{"compound": "α-quartz silicon(IV) oxide", "space_group": "No. 154", "system": "complex of sulfur at the oxygen position and phosphorus at the silicon position, charge state -1", "method": "r2SCAN meta-GGA", "Bader charge of one Si atom 3.5 Å from the defect center [e]": 3.23, "Bader charge of one O atom 3.6 Å from the defect center [e]": -1.63, "average net Bader charge of 2 oxygen atoms at a distance of 3.7 Å from the defect centre [e]": -1.63, "Bader charge of one O atom 3.9 Å from the defect center [e]": -1.63, "Bader charge of one Si atom 3.9 Å from the defect center [e]": 3.22, "Bader charge of one O atom 5.1 Å from the defect center [e]": -1.61}
{"compound": "hydrogen-terminated silicon (110) with one hydrogen atom on each outermost silicon atom", "system": "surface Si atom (bonded to 3 Si, and to O of the adsorbate; 0.1 Å above the adsorbate-free surface's top heavy atom) beside reacted acetylacetone (enol) (turned into C5H9O2 (with H from the slab, on Si)), 0.80 nm⁻² coverage", "method": "r2SCAN on r2SCAN+rVV10 geometries", "remark": "other products may be lower", "ground-state partial charge on Si from Bader analysis [e]": 0.88, "Bader atomic charge q(Si) in the core-hole final state, hole charge counted [e]": -0.35}
{"compound": "β-Si3N4", "space_group": "P63/m", "system": "O on N's site next to a vacancy of N, charge 0, on the N site with 3 Si at 1.73 Å and the N site with 3 Si at 1.73 to 1.74 Å, atom: Si with 2 N at 1.83 Å and 2 Si at 2.32 to 2.49 Å, 1.1 Å from the defect", "method": "r2SCAN meta-GGA", "remark": "the vacancy's electrons may be shared out unevenly", "ground-state q_Bader(Si) [e]": 1.71, "change in Si Bader charge relative to the perfect crystal [e]": -1.37}
{"compound": "4H-SiC", "space_group": "P63mc", "system": "interstitial B, 4H polytype, charge +3, atom: Si with 4 C at 1.83 to 1.94 Å and 1 B at 2.31 Å, 2.3 Å from the defect", "method": "r2SCAN meta-GGA", "ground-state q_Bader(Si) [e]": 2.75, "change in Si Bader charge relative to the perfect crystal [e]": 0.01}
{"compound": "bare Pnma-NiSi(010) (shortest cell edge along b)", "system": "surface Si atom (bonded to 4 Ni, and to In of the adsorbate; level with the adsorbate-free surface's top heavy atom; one of 2 alike) beside reacted InMe3 (split into CH3In (on Ni and Si) and 2 × CH3 (on Si)), 0.89 nm⁻² coverage", "method": "r2SCAN on r2SCAN+rVV10 geometries", "remark": "the thin slab distorts; the surface is metastable, as it has a lower form; other products may be lower", "ground-state partial charge on Si from Bader analysis [e]": 0.29, "Bader atomic charge q(Si) in the core-hole final state, hole charge counted [e]": -0.43, "range (max − min) of Si 2p3/2 shifts over like atoms in the initial-state approximation [eV]": 0.16}
{"compound": "adsorbate-free (111) surface of CoSi₂ with Si/Co/Si as its top three atomic layers", "system": "surface Si atom (bonded to 4 Co; 2.9 Å below the surface's top heavy atom; one of 9 alike)", "method": "r2SCAN on r2SCAN+rVV10 geometries", "ground-state partial charge on Si from Bader analysis [e]": 0.67, "Bader atomic charge q(Si) in the core-hole final state, hole charge counted [e]": -0.37}